* amorphous-phase TiO2, reaction Ti-O + HBr → Ti-Br + H-O of one molecule with one Ti-O bond, at one 2.08 Å bond picked for a low transition state and for a low product, with the attacked Ti bonded to 5 O, and the leaving O to 2 Ti at an angle of 143° to the bond, in the product: r2SCAN+rVV10 (remark: a learned potential made the glass; other bonds change too; the molecule falls apart with no barrier; the attacked bond doesn't fully break) Bader charge on Ti at the site of attack 2.29 e, atoms-in-molecules (AIM) net charge of the leaving oxygen -1.25 e, atoms-in-molecules (AIM) net charge of the molecule's bromine -0.59 e, Bader charge on the transferred H atom 0.66 e
* amorphous-phase TiSi2O6, reaction Ti-O + NH3 → Ti-NH2 + H-O of one molecule with one Ti-O bond, at one 1.79 Å bond picked as typical, with the attacked Ti bonded to 4 O, and the leaving O to 1 Si and 1 Ti at an angle of 129° to the bond, at the transition state: r2SCAN+rVV10 (remark: a learned potential made the glass; the attacked bond doesn't fully break) Bader charge on Ti at the site of attack 2.29 e, atoms-in-molecules (AIM) net charge of the leaving oxygen -1.48 e, atoms-in-molecules (AIM) net charge of the molecule's nitrogen -1.35 e, Bader charge on the transferred H atom 0.64 e